Computed values

OH-terminated α-cristobalite SiO₂(101) bearing 4.9 single Si–OH groups per square nanometer, surface O atom (bonded to H and Si, and to Nb of the adsorbate; donating an H bond to O; 0.2 Å below the adsorbate-free surface's top heavy atom) beside intact adsorbed NbCl5, coverage 0.61 × 10¹⁴ cm⁻² by PBEsol ΔSCF on r2SCAN+rVV10 geometries (remark: its lab check passed, but had no case like this) → O 1s binding energy (referenced to the vacuum level of the adsorbate-free surface, calibrated to one measured line) 538.94 eV, XPS chemical shift of O 1s from the substrate component 1.00 eV